GGA-PBE gives the (11-20) facet of ZnHg2S2Se (No. 156) (6.2 Å film) a surface energy of 0.18 J/m². PET-OMat-S (machine-learned potential) predicts that the (100) facet of titanium niobium nitride (Ti3NbN4) (No. 139) (8.6 Å film) has a surface energy of 1.01 J/m². GGA-PBE gives the (010) facet of orthorhombic zinc monoantimonide (No. 61) (3.9 Å film) a surface energy of 0.28 J/m². GGA-PBEsol gives the (11-20) surface of Mg4SSe3 (P-6m2) (11.1 Å film) a surface energy of 0.46 J/m². GGA-PBE gives the (100) facet of C49 titanium disilicide (3.5 Å film) a surface energy of 2.05 J/m². SevenNet-l3i5 (machine-learned potential) gives the (100) facet of ordered Sn0.5Si0.5O2 (No. 31) (7.4 Å film) a surface energy of 1.28 J/m². GGA-PBE gives the (001) facet of titanium monoselenide (TiSe) (No. 62) (6.3 Å film) a surface energy of 0.77 J/m². GGA-PBE gives the (11-20) facet of iron nickel silicide (FeNiSi4) (No. 166) (3.8 Å film) (remark: doubtful) a surface energy of 1.43 J/m². MACE-MPA-0+D3(BJ) (machine-learned potential) gives the (110) facet of Cd3SSe2 (No. 36) (12.7 Å film) a surface energy of 0.43 J/m². AM05 predicts that the (110) facet of β-nickel monoaluminide (16.2 Å film) (remark: doubtful: it includes the strain energy of another functional's geometry) has a surface energy of 2.03 J/m². Buckingham (force field) predicts that the (001) facet of rutile titania (No. 136) (5.9 Å film) has a surface energy of 2.33 J/m². As measured, TiO2 (rutile, P42/mnm) has a mean surface energy of 2.2 J/m² (anhydrous surface). LDA predicts that the (10-10) facet of tungsten mononitride (WN) (No. 186) (9.9 Å film) has a surface energy of 1.57 J/m². GGA-PBE gives the (100) facet of tungsten ruthenium oxide (WRuO4) (No. 65) (6.8 Å film) a surface energy of 1.06 J/m². r2SCAN+rVV10 gives the (100) facet of iridium platinum germanide (IrPtGe2) (No. 31) (7.4 Å film) a surface energy of 1.91 J/m². GGA-PBE predicts that the (001) facet of TiGe2O6 (No. 5) (5.9 Å film) has a surface energy of 1.43 J/m². r2SCAN+D4 gives the (11-20) facet of strontium zinc antimonide (SrZn2Sb2) (No. 164) (9.1 Å film) (remark: doubtful: it includes the strain energy of another functional's geometry) a surface energy of 0.56 J/m². PET-MAD-S 1.6 (machine-learned potential) gives the (100) facet of titanium molybdenum nitride (Ti4MoN5) (No. 12) (8.6 Å film) a surface energy of 2.86 J/m². r²SCAN gives the (0001) facet of TaCo3 intermetallic (No. 166) (16.4 Å film) (remark: doubtful: it includes the strain energy of another functional's geometry) a surface energy of 2.21 J/m². r²SCAN predicts that the (311) facet of thorium hexaboride (ThB6) (No. 221) (3.7 Å film) has a surface energy of 2.26 J/m². PET-OMAD-S (machine-learned potential) predicts that the (110) facet of B2 MgAu (6.9 Å film) has a surface energy of 0.86 J/m². GGA-PBEsol predicts that the (11-20) facet of WSiC2 (No. 156) (7.7 Å film) has a surface energy of 2.25 J/m². GGA-PBEsol predicts that the (100) facet of magnesium metasilicate (MgSiO3) (No. 12) (5.2 Å film) has a surface energy of 1.08 J/m². r²SCAN gives the (11-20) surface of Hf4CN3 (R-3m) (8.0 Å film) (remark: doubtful: it includes the strain energy of another functional's geometry) a surface energy of 3.22 J/m². r²SCAN gives the (110) facet of ruthenium cobalt silicide (RuCoSi4) (No. 12) (7.1 Å film) (remark: doubtful: it includes the strain energy of another functional's geometry) a surface energy of 1.91 J/m².